Crystal & Space group & System & Theory & IP [eV] \\
\hline
Hf₄SSe₉Ti & - & ultrathin sheet & HISS & 6.46 \\
Ga₂I₆Sn & R3, rhombohedral & ultrathin sheet, 4-layer-thick film & HSE06+D3 & 6.18 \\